Calculated properties

Task: estimate the transition-state theory on r2SCAN+rVV10 result for the reaction N-AlMe2* + N → N-AlMe(CH2)* + NH (hydrogen abstraction by a radical; following N-H* + AlMe3 → N-AlMe2* + CH4; the grafted Al is bonded to one N and one NH2 of the surface) on AlN(10-10), with one NH2 on each top Al and one H on each top N (0.93 nm² cell) (remark: not checked against measurements).
Answer: base-10 logarithm of the forward reaction rate (s⁻¹ per vacant site) for the gaseous reactant at 1 Torr and 100 °C -0.8, base-10 logarithm of the forward reaction rate (s⁻¹ per vacant site) for the gaseous reactant at 1 Torr and 200 °C 0.5, base-10 logarithm of the forward reaction rate (s⁻¹ per vacant site) for the gaseous reactant at 1 Torr and 300 °C 1.3 and base-10 logarithm of the forward reaction rate (s⁻¹ per vacant site) for the gaseous reactant at 1 Torr and 400 °C 1.9